DFT results

Cd2SeTe in P3m1, +2.25% biaxial strain in the (0001) plane; bond-order (force field); softest optical mode frequency at q = 0 (negative if unstable) 56.75 1/cm
B6Y in Pm-3m; CHGNet 0.3.0 (machine-learned potential); softest optical mode frequency at q = 0 (negative if unstable) -146.4 1/cm
Sn7Se6Te in C2/m; PET-OMat-S (machine-learned potential); softest optical mode frequency at q = 0 (negative if unstable) -37.12 1/cm
ordered In0.5Ga0.5Te in P6_3mc; PBE+D3(BJ); softest optical mode frequency at q = 0 (negative if unstable) 18.53 1/cm
NiPtRu2Si4 in Pm; MACE-MPA-0 (machine-learned potential); softest optical mode frequency at q = 0 (negative if unstable) 97.18 1/cm
MgCl2 in Pnnm; PBEsol; softest optical mode frequency at q = 0 (negative if unstable) 56.43 1/cm
trigonal K3NaO8Se2, uniaxially strained by -1.5% along [1-100]; PBEsol; softest optical mode frequency at q = 0 (negative if unstable) 20.25 1/cm; average high-frequency dielectric constant 2.568; isotropically averaged refractive index n(λ → ∞) 1.603
cubic perovskite KNbO3, (001) in-plane biaxial strain of +0.75%; PET-OMAD-S (machine-learned potential); softest optical mode frequency at q = 0 (negative if unstable) -211.0 1/cm
AgLuS2 in R-3m, with the lattice vectors of KLuS2; PBEsol; softest optical mode frequency at q = 0 (negative if unstable) -64.32 1/cm; average high-frequency dielectric constant 7.452; isotropically averaged refractive index n(λ → ∞) 2.730
Al5As6Ga in P3m1; PBE; softest optical mode frequency at q = 0 (negative if unstable) 42.95 1/cm
MoS2, nanosheet, uniaxial ε = +3% along the shortest lattice translation; RPBE; softest optical mode frequency at q = 0 (negative if unstable) 265.6 1/cm
hcp Y in P6_3/mmc; PET-OMat-S (machine-learned potential); softest optical mode frequency at q = 0 (negative if unstable) 76.59 1/cm
AlCu in P4/mmm, uniaxially strained by -2.25% along [110]; PET-OMat-S (machine-learned potential); softest optical mode frequency at q = 0 (negative if unstable) 200.7 1/cm
Al2CS in R3m, uniaxially strained by +1% along [1-100]; PET-OMAD-S (machine-learned potential); softest optical mode frequency at q = 0 (negative if unstable) 140.3 1/cm
HfWSi4 in Amm2; MACE-MPA-0 (machine-learned potential); softest optical mode frequency at q = 0 (negative if unstable) 54.66 1/cm
LiBS2 in P3m1, +1% uniaxial strain along [0001]; LDA; softest optical mode frequency at q = 0 (negative if unstable) 123.3 1/cm